Computed values

Compound, System, Theory, Remark, "Lower bound on the uptake rate on Pt(111) relative to that on SiO2 at 250 °C, as log10", "Lower bound on the uptake rate on Pt(111) relative to that on SiO2 at 350 °C, as log10", Upper limit of log10(R_Pt(111)/R_SiO2) for uptake at 250 °C, Upper limit of log10(R_Pt(111)/R_SiO2) for uptake at 350 °C
clean Pt(111) vs. amorphous SiO2 with 4.1 OH/nm², "initial uptake of tricarbonyl(trimethylenemethane)ruthenium with no inhibitor, precursor at 10 Pa", transition-state theory on optB88-vdW//r2SCAN+rVV10 (no better than guessing on published processes), "r2SCAN+rVV10 missed its lab check on sticking probabilities; first steps on ideal surfaces, not a film's selectivity; one patch of a glass that a learned potential made; the limits are for a further step that takes 1 s or no time; the reference surface relaxed to a lower form; the slab has a lower form; this approach missed its lab check on selectivity; uptake on Pt(111) may be too high", 4.7, 4.8, 6.9, 8.7